First-principles data

With DFT-r2SCAN, we obtain for ZrGeO$_{4}$ [Cmmm] a heat of formation of -2.7 eV per atom. Calculations on Co4Pt5Zn [P4/mmm] with DFT-HSE06 (remark: doubtful: it includes the strain energy of another functional's geometry) yield a heat of formation of -0.5 eV per atom. Calculations on TaCo4Ge5 [P4/mmm] with DFT-r2SCAN yield a heat of formation of 0.1 eV per atom. Calculations on LiLuNiSi [F$\bar{4}$3m] with MACE-MPA-0 (machine-learned potential) yield a heat of formation of -0.6 eV per atom. Calculations on gamma-Ca$_{2}$SiO$_{4}$ [Pnma] with DFT-r2SCAN yield a heat of formation of -3.4 eV per atom. As measured, Ca2SiO4 (Pnma) has a formation enthalpy of -2315.2 kJ/mol (γ (olivine), 298 K). Calculations on V2WNb2 [R-3m] with MACE-MPA-0 (machine-learned potential) yield a heat of formation of 0.0 eV per atom. With optB86b-vdW, we obtain for PdGe3P4 [I-42m] (remark: doubtful: it includes the strain energy of another functional's geometry) a heat of formation of -0.1 eV per atom. With r2SCAN+rVV10, we obtain for FeCoB$_{2}$ [Imma] (remark: doubtful: it includes the strain energy of another functional's geometry) a heat of formation of -0.3 eV per atom. With MACE-MPA-0 (machine-learned potential), we obtain for YTiGe [P4/nmm] a heat of formation of -0.7 eV per atom. Calculations on Cs$_{2}$SrCdSb$_{2}$ [P$\bar{4}$m2] with DFT-r2SCAN yield a heat of formation of -0.8 eV per atom. Calculations on LaAu4Zn3 [P4/mmm] with DFT-PBEsol yield a heat of formation of -0.4 eV per atom. With DFT-PBEsol, we obtain for HgSiSbAs [I2$_{1}$2$_{1}$2$_{1}$] a heat of formation of 0.1 eV per atom. Calculations on LaScPtPdZn$_{4}$ [Amm2] with r2SCAN+rVV10 yield a heat of formation of -0.6 eV per atom. Calculations on FeGa$_{4}$Al [I4/mcm] with MACE-MPA-0 (machine-learned potential) yield a heat of formation of -0.2 eV per atom. With DFT-HSE06, we obtain for B$_{5}$N$_{2}$P$_{2}$Sb [R3m] (remark: doubtful: it includes the strain energy of another functional's geometry) a heat of formation of 0.2 eV per atom. Calculations on Ba$_{2}$CdH$_{6}$ [I4/mmm] with DFT (LDA) yield a heat of formation of -0.5 eV per atom.